When NiTeO4 (P21/c) (temperature: 300, grain: 20, mass of: Te, mass: 72.6) is calculated with Boltzmann equation in the hybrid HSE06, with Te's mass set to 72.6, the mean width of the phonons, as a share of their frequency, at 300 K by the Boltzmann equation in HSE06, with one element's mass changed is 0.95 %, the share of the lattice thermal conductivity that is tunnelling between modes at 300 K by the Boltzmann equation in HSE06, with one element's mass changed is 1.52 %, the share of the heat-carrying phonons' scattering that is by four-phonon collisions at 300 K by the Boltzmann equation in HSE06, with one element's mass changed is 5.2 % and the free path beyond which half of the heat is carried at 300 K by the Boltzmann equation in HSE06, with one element's mass changed is 48.1 nm.
We ran Boltzmann equation in the hybrid HSE06, with Rb's mass set to 7 on RbIn3O5 (Pnma) (temperature: 300, mass of: Rb, mass: 7.0) and found that its mean width of the phonons, as a share of their frequency, at 300 K by the Boltzmann equation in HSE06, with one element's mass changed is 3.72 %, its share of the lattice thermal conductivity that is tunnelling between modes at 300 K by the Boltzmann equation in HSE06, with one element's mass changed is 19.89 %, its share of the heat-carrying phonons' scattering that is by four-phonon collisions at 300 K by the Boltzmann equation in HSE06, with one element's mass changed is 16.0 % and its free path beyond which half of the heat is carried at 300 K by the Boltzmann equation in HSE06, with one element's mass changed is 5.5 nm.
We ran Boltzmann equation in the hybrid HSE06, with Sr's mass set to 40.1 on Sr2Ru3O8 (C2/m) (temperature: 300, mass of: Sr, mass: 40.1) and found that its mean width of the phonons, as a share of their frequency, at 300 K by the Boltzmann equation in HSE06, with one element's mass changed is 1.46 %, its share of the lattice thermal conductivity that is tunnelling between modes at 300 K by the Boltzmann equation in HSE06, with one element's mass changed is 3.67 %, its share of the heat-carrying phonons' scattering that is by four-phonon collisions at 300 K by the Boltzmann equation in HSE06, with one element's mass changed is 3.0 % and its free path beyond which half of the heat is carried at 300 K by the Boltzmann equation in HSE06, with one element's mass changed is 36.5 nm.
When pyrochlore Lu2V2O7 (temperature: 300, grain: 50, mass of: Lu, mass: 45.0) is calculated with Boltzmann equation in the hybrid HSE06, with Lu's mass set to 45, the mean width of the phonons, as a share of their frequency, at 300 K by the Boltzmann equation in HSE06, with one element's mass changed is 24.14 %.
When Y5CuS4 (I4/m) (temperature: 300, mass of: Cu, mass: 254.0) is calculated with Boltzmann equation in the hybrid HSE06, with Cu's mass set to 254, the mean width of the phonons, as a share of their frequency, at 300 K by the Boltzmann equation in HSE06, with one element's mass changed is 0.76 %, the share of the lattice thermal conductivity that is tunnelling between modes at 300 K by the Boltzmann equation in HSE06, with one element's mass changed is 1.36 %, the share of the heat-carrying phonons' scattering that is by four-phonon collisions at 300 K by the Boltzmann equation in HSE06, with one element's mass changed is 6.1 % and the free path beyond which half of the heat is carried at 300 K by the Boltzmann equation in HSE06, with one element's mass changed is 84.3 nm.
When Gd2H4S (R-3m) (temperature: 300, mass of: H, mass: 16.0) is calculated with Boltzmann equation in the hybrid HSE06, with H's mass set to 16, the mean width of the phonons, as a share of their frequency, at 300 K by the Boltzmann equation in HSE06, with one element's mass changed is 1.77 %, the share of the lattice thermal conductivity that is tunnelling between modes at 300 K by the Boltzmann equation in HSE06, with one element's mass changed is 3.19 %, the share of the heat-carrying phonons' scattering that is by four-phonon collisions at 300 K by the Boltzmann equation in HSE06, with one element's mass changed is 5.0 % and the free path beyond which half of the heat is carried at 300 K by the Boltzmann equation in HSE06, with one element's mass changed is 22.1 nm.
We ran Boltzmann equation in the hybrid HSE06, with Ba's mass set to 87.6 on double perovskite Ba2NiMoO6 (temperature: 300, mass of: Ba, mass: 87.6) and found that its mean width of the phonons, as a share of their frequency, at 300 K by the Boltzmann equation in HSE06, with one element's mass changed is 1.43 %, its share of the lattice thermal conductivity that is tunnelling between modes at 300 K by the Boltzmann equation in HSE06, with one element's mass changed is 3.92 %, its share of the heat-carrying phonons' scattering that is by four-phonon collisions at 300 K by the Boltzmann equation in HSE06, with one element's mass changed is 9.8 % and its free path beyond which half of the heat is carried at 300 K by the Boltzmann equation in HSE06, with one element's mass changed is 23.2 nm.
When CuCd2(PO4)2 (P-1) (temperature: 300, mass of: Cd, mass: 24.3) is calculated with Boltzmann equation in the hybrid HSE06, with Cd's mass set to 24.3, the mean width of the phonons, as a share of their frequency, at 300 K by the Boltzmann equation in HSE06, with one element's mass changed is 2.31 %, the share of the lattice thermal conductivity that is tunnelling between modes at 300 K by the Boltzmann equation in HSE06, with one element's mass changed is 5.97 %, the share of the heat-carrying phonons' scattering that is by four-phonon collisions at 300 K by the Boltzmann equation in HSE06, with one element's mass changed is 16.2 % and the free path beyond which half of the heat is carried at 300 K by the Boltzmann equation in HSE06, with one element's mass changed is 35.5 nm.
When Mg2InN (P63/mmc) (temperature: 300, mass of: In, mass: 24.3) is calculated with Boltzmann equation in the hybrid HSE06, with In's mass set to 24.3, the mean width of the phonons, as a share of their frequency, at 300 K by the Boltzmann equation in HSE06, with one element's mass changed is 3.84 %, the share of the lattice thermal conductivity that is tunnelling between modes at 300 K by the Boltzmann equation in HSE06, with one element's mass changed is 1.85 %, the share of the heat-carrying phonons' scattering that is by four-phonon collisions at 300 K by the Boltzmann equation in HSE06, with one element's mass changed is 12.8 % and the free path beyond which half of the heat is carried at 300 K by the Boltzmann equation in HSE06, with one element's mass changed is 13.5 nm.
We ran Boltzmann equation in the hybrid HSE06, with S's mass set to 80 on Sc2SiS (I41/amd) (temperature: 300, mass of: S, mass: 80.0) and found that its mean width of the phonons, as a share of their frequency, at 300 K by the Boltzmann equation in HSE06, with one element's mass changed is 0.53 %, its share of the lattice thermal conductivity that is tunnelling between modes at 300 K by the Boltzmann equation in HSE06, with one element's mass changed is 2.17 %, its share of the heat-carrying phonons' scattering that is by four-phonon collisions at 300 K by the Boltzmann equation in HSE06, with one element's mass changed is 14.4 % and its free path beyond which half of the heat is carried at 300 K by the Boltzmann equation in HSE06, with one element's mass changed is 35.1 nm.
We ran Boltzmann equation in the hybrid HSE06, with Cd's mass set to 24.3 on CdTi2O5 (Cmcm) (temperature: 300, mass of: Cd, mass: 24.3) and found that its mean width of the phonons, as a share of their frequency, at 300 K by the Boltzmann equation in HSE06, with one element's mass changed is 8.80 %.
We ran Boltzmann equation in the hybrid HSE06, with Cu's mass set to 197 on CuSc5Se4 (I4/m) (temperature: 300, grain: 20, mass of: Cu, mass: 197.0) and found that its mean width of the phonons, as a share of their frequency, at 300 K by the Boltzmann equation in HSE06, with one element's mass changed is 0.82 %, its share of the lattice thermal conductivity that is tunnelling between modes at 300 K by the Boltzmann equation in HSE06, with one element's mass changed is 2.35 %, its share of the heat-carrying phonons' scattering that is by four-phonon collisions at 300 K by the Boltzmann equation in HSE06, with one element's mass changed is 8.5 % and its free path beyond which half of the heat is carried at 300 K by the Boltzmann equation in HSE06, with one element's mass changed is 25.2 nm.
We ran Boltzmann equation in the hybrid HSE06, with Te's mass set to 79 on CuGeAsTe (R3m) (temperature: 300, mass of: Te, mass: 79.0) and found that its mean width of the phonons, as a share of their frequency, at 300 K by the Boltzmann equation in HSE06, with one element's mass changed is 1.25 %, its share of the lattice thermal conductivity that is tunnelling between modes at 300 K by the Boltzmann equation in HSE06, with one element's mass changed is 0.50 %, its share of the heat-carrying phonons' scattering that is by four-phonon collisions at 300 K by the Boltzmann equation in HSE06, with one element's mass changed is 10.7 % and its free path beyond which half of the heat is carried at 300 K by the Boltzmann equation in HSE06, with one element's mass changed is 70.8 nm.
We ran Boltzmann equation in the hybrid HSE06, with Mn's mass set to 200.6 on defect chalcopyrite manganese thiogallate (temperature: 300, mass of: Mn, mass: 200.6) and found that its mean width of the phonons, as a share of their frequency, at 300 K by the Boltzmann equation in HSE06, with one element's mass changed is 0.92 %, its share of the lattice thermal conductivity that is tunnelling between modes at 300 K by the Boltzmann equation in HSE06, with one element's mass changed is 0.65 %, its share of the heat-carrying phonons' scattering that is by four-phonon collisions at 300 K by the Boltzmann equation in HSE06, with one element's mass changed is 10.2 % and its free path beyond which half of the heat is carried at 300 K by the Boltzmann equation in HSE06, with one element's mass changed is 151.3 nm.
We ran Boltzmann equation in the hybrid HSE06, with Mg's mass set to 200 on MgNi4O8 (R-3m) (temperature: 300, mass of: Mg, mass: 200.0) and found that its mean width of the phonons, as a share of their frequency, at 300 K by the Boltzmann equation in HSE06, with one element's mass changed is 0.80 %, its share of the lattice thermal conductivity that is tunnelling between modes at 300 K by the Boltzmann equation in HSE06, with one element's mass changed is 2.04 %, its share of the heat-carrying phonons' scattering that is by four-phonon collisions at 300 K by the Boltzmann equation in HSE06, with one element's mass changed is 5.0 % and its free path beyond which half of the heat is carried at 300 K by the Boltzmann equation in HSE06, with one element's mass changed is 35.6 nm.
We ran Boltzmann equation in the hybrid HSE06, with Sb's mass set to 74.9 on BeZnGe2Sb4 (I-42m) (temperature: 300, mass of: Sb, mass: 74.9) and found that its mean width of the phonons, as a share of their frequency, at 300 K by the Boltzmann equation in HSE06, with one element's mass changed is 0.50 %, its share of the lattice thermal conductivity that is tunnelling between modes at 300 K by the Boltzmann equation in HSE06, with one element's mass changed is 0.00 %, its share of the heat-carrying phonons' scattering that is by four-phonon collisions at 300 K by the Boltzmann equation in HSE06, with one element's mass changed is 10.0 % and its free path beyond which half of the heat is carried at 300 K by the Boltzmann equation in HSE06, with one element's mass changed is 343.1 nm.
We ran Boltzmann equation in the hybrid HSE06, with Ge's mass set to 47.9 on ilmenite-type manganese metagermanate (temperature: 300, mass of: Ge, mass: 47.9) and found that its mean width of the phonons, as a share of their frequency, at 300 K by the Boltzmann equation in HSE06, with one element's mass changed is 1.80 %, its share of the lattice thermal conductivity that is tunnelling between modes at 300 K by the Boltzmann equation in HSE06, with one element's mass changed is 4.06 %, its share of the heat-carrying phonons' scattering that is by four-phonon collisions at 300 K by the Boltzmann equation in HSE06, with one element's mass changed is 7.9 % and its free path beyond which half of the heat is carried at 300 K by the Boltzmann equation in HSE06, with one element's mass changed is 45.1 nm.